{"formula": "LiGdCl4", "sg": "I41/a, no. 88", "xc": "r²SCAN", "formation energy from the elements [eV per atom]": -2.42}
{"formula": "CaLaMnTaO6", "sg": "Pc, no. 7", "xc": "r2SCAN+U", "formation energy from the elements [eV per atom]": -3.27}
{"formula": "HfZn2Ga", "sg": "P4/mmm, no. 123", "xc": "r2SCAN+rVV10", "formation energy from the elements [eV per atom]": -0.40}
{"formula": "Sc5AsTe5", "sg": "C2/m, no. 12", "xc": "r2SCAN+rVV10", "formation energy from the elements [eV per atom]": -1.45}
{"formula": "Y3U2O10", "sg": "C2/m, no. 12", "xc": "r²SCAN", "formation energy from the elements [eV per atom]": -3.76}
{"formula": "KCu4S3", "sg": "P4/mmm, no. 123", "xc": "r²SCAN", "formation energy from the elements [eV per atom]": -0.52}
{"formula": "SrMgCu10", "sg": "Pmmm, no. 47", "xc": "r²SCAN", "formation energy from the elements [eV per atom]": -0.03}
{"formula": "CaSnSe2", "sg": "P4/mmm, no. 123", "xc": "r2SCAN+rVV10", "formation energy from the elements [eV per atom]": -1.38}